r2SCAN gives an In atom (with a share of the trapped electrons; neighbours O at 2.19, 2.25 and 2.28 Å; nearest metal In at 2.80 Å; 1.86 Å from the defect) at an O vacancy (charge 0; the missing O was bonded to 2 In and 1 Ga; nearest metals In at 1.9 Å, In at 1.9 Å, Ga at 3.0 Å, In at 3.1 Å and Ga at 3.5 Å) in InGaZnO4 (amorphous) (remark: not checked against measurements; a learned potential made the glass; with the core hole its sign may differ) an initial-state ΔBE(In 1s) vs. the In mean in the defect-free film of 0.40 eV and an In 1s BE shift (initial state only, same atom, defective minus pristine) of 0.15 eV.